Calculated properties

* YZrTaO6 (P-31c): r²SCAN (remark: doubtful) hole conductivity effective mass (directional harmonic mean) 1.615 m0
* BaSrCa2P2O (I4mm): GGA-PBEsol hole conductivity effective mass (directional harmonic mean) 0.279 m0, G_H 38.10 GPa, VRH Young's modulus 93.43 GPa, c11 123.4 GPa, c12 31.22 GPa